With r2SCAN+D3(BJ), we obtain for NbV₃Se₈ (Imm2, orthorhombic) a calculated E_g of 0.00 eV.
With hybrid DFT (HSE06), we obtain for a (0 1 0)-oriented surface of CaLaNiCu (Amm2, orthorhombic) (3.9 Å thick film) a workfunction of 2.69 eV.
With PET-MAD-S 1.6 (machine-learned potential), we obtain for Ta_{Au} in L12 Au₃Cu (on 1 of 24 sublattice sites) a substitution energy E_sub of 0.45 eV.
With DFT (r2SCAN), we obtain for P substituting for S (site 2 of 3) in Cu2CdSnS4 (Pmn21) (6.25% P) a calculated largest gap near E_F of 0.333 eV and a calculated HOMO-LUMO gap of 0.000 eV. Measurements on undoped Cu2CdSnS4 (stannite, I-42m) find a band gap of 1.29 eV (direct).
Calculations on TaMo₂Se₆ (Cm, monoclinic) with r2SCAN+D3(BJ) yield a near-Fermi-level density of states (DOS, window half-width ≈ 0.2 eV) of 0.363 states/eV per atom.
With DFT (r2SCAN), we obtain for La_{Y} in YZnGa₂ (P4/mmm, tetragonal) (on 1 of 8 sublattice sites) a substitution energy E_sub of 0.66 eV.
Calculations on the (100) surface of NaO2Cl (C2/c) (11.6 Å film) with HSE12 (remark: doubtful: it includes the strain energy of another functional's geometry) yield a surface formation energy of 0.15 J m⁻².
With r2SCAN+D3(BJ), we obtain for VSe₂ (vanadium diselenide) (R3m, rhombohedral) a mean atomic volume of 20.3 A^3/atom.